| crystal | system | theory | remark | solute segregation energy from its most stable site in bulk Rh to the most favourable segregation site (negative for exothermic segregation) [eV] |
|---|---|---|---|---|
| Ag at the Σ5 (210)[001] symmetric tilt grain boundary in fcc Rh | 1.24 solute atoms per nm² | GGA-PBEsol | the same calculation in r2SCAN missed its lab check | -0.79 |